We ran r²SCAN on hexagonal Ti12In2TlSn [P-6m2, no. 187] (remark: doubtful: the average over energy may be far from the value at the Fermi level itself, and can even change the other way) and found that its density of states within about 0.4 eV of the Fermi energy is 1.071 states/eV per atom.
When rhombohedral MgMn4O8 [R-3m, no. 166] is calculated with GGA-PBE, the density of states within about 0.4 eV of the Fermi energy is 0.368 states/eV per atom, the spin polarization P close to the Fermi level is -95.92 % and the largest atomic spin magnetic moment is 2.422 μB.